DFT results

Compound  Symmetry  System  Method  Remark  Surface energy [J m⁻²]
HgCd₂S₃(101) slab  Cc, #9  -  r2SCAN+rVV10  -  0.51
Sc2C  P-3m1  (01-13) surface  r2SCAN meta-GGA  -  1.20
ZnTiNb2O8  P2  (101) surface  r2SCAN+rVV10  -  1.52
Ti₅Al₂CN₂(101̄1) slab  R3m, #160  -  r2SCAN meta-GGA  -  2.12
YMg₂In₃(103) slab  Pmmm, #47  -  r2SCAN meta-GGA  -  0.75
NbMoB(151) slab  Cmcm, #63  -  r2SCAN meta-GGA  -  3.19
Rb₃Se₂S(112̄0) slab  P6̄2m, #189  -  r2SCAN+rVV10  may be polar  0.38
BaPd₃Au₂(112̄1) slab  P6/mmm, #191  -  r2SCAN meta-GGA  -  1.11
Sr-åkermanite (Sr₂MgSi₂O₇)  P4̄2₁m, #113  (102) surface plane  r2SCAN meta-GGA  perhaps lowered by a distortion  1.15
UIr₂Ge₂(102) slab  P4/nmm, #129  -  r2SCAN meta-GGA  -  1.38
Ag2Se  P212121  (021) surface  r2SCAN meta-GGA  -  0.38
Y₃InO₆(221) slab  Cmc2₁, #36  -  r2SCAN meta-GGA  -  1.17